Task: estimate the r2SCAN meta-GGA result for MoSi2 (space group I4/mmm) (C11b structure, under a constant hydrostatic pressure of 8 GPa, in tension along [001], other stresses relaxed, stress and strain counted from the hydrostatic state).
Answer: strain enthalpy at 1% tensile strain 2.2 meV per atom, strain enthalpy at 2.5% tensile strain 13.2 meV per atom, strain enthalpy at 5% tensile strain 48.9 meV per atom, strain enthalpy at 7.5% tensile strain 102.3 meV per atom and strain enthalpy at 10% tensile strain 168.2 meV per atom